Calculated properties

When one CO2 molecule in Si22C22O33H66 model of organosilicate glass (SiCOH) with a methyl-to-silicon ratio of 1 (bottleneck geometry for a single cell: centre to nearest atom of the empty glass 1.13 Å, shortest guest–glass separation O···H 2.30 Å) is calculated with r2SCAN on r2SCAN+rVV10 geometries (remark: not checked against measurements; the glass is a bond-switching model), the permeation activation energy EP (maximum along the most favorable pathway through the glass, measured from the free gas) is 0.71 eV and the Ea for diffusion (highest transition state on the easiest route through the glass vs. the most stable site) is 0.77 eV.